- CuCo<sub>6</sub>La<sub>12</sub> (#204): r2SCAN with spin–orbit coupling μ<sub>orb</sub> of La (spins ∥ c) -0.003 μB, μ<sub>orb</sub> of Co (spins ∥ c) 0.038 μB, La orbital moment for magnetization along the a axis -0.002 μB, Co orbital moment for magnetization along the a axis 0.038 μB
- MgMnVP<sub>2</sub>O<sub>8</sub>F<sub>2</sub> (#2): r2SCAN+U volume 11.8 Å³/atom
- Ta<sub>2</sub>RuO<sub>7</sub>F (#65): r²SCAN magnetic moment per atom 0.00 Bohr magnetons per atom
- Rh<sub>3</sub>HfY<sub>2</sub> (#164): r²SCAN density of states at the Fermi level with spin-orbit coupling 0.59 per eV per atom, E<sub>coh</sub> (SOC) 5.85 eV/atom
- C<sub>14</sub>H<sub>18</sub>N<sub>4</sub>O<sub>4</sub> (#14): r2SCAN+rVV10 ΔE<sub>f</sub> -0.30 eV/atom
- C<sub>5</sub>H<sub>13</sub>Cl<sub>3</sub>N<sub>2</sub>Zn (#4): r2SCAN+rVV10 ΔE<sub>f</sub> -0.44 eV/atom
- BiCaSr<sub>2</sub>O<sub>6</sub> (#148): r²SCAN volume 15.2 Å³/atom
- Fe<sub>4</sub>MgB<sub>4</sub> (#86): r²SCAN resistivity × MFP, worst axis 210 ×10⁻¹⁶ Ω m²
- InCo<sub>2</sub>Ho (#51): r²SCAN resistivity × MFP, worst axis 102 ×10⁻¹⁶ Ω m²
- PtRh<sub>2</sub>MgB (#123): r²SCAN Re ε<sub>r</sub> at 633 nm wavelength -0.72, imaginary part of the relative permittivity at 633 nm 30
- NbTi<sub>2</sub>Zr (#123): r²SCAN density of electronic states at ε<sub>F</sub> 0.97 per eV per atom
- RuPuCsO<sub>6</sub> (#2): HSE calculated bandgap energy 1.51 eV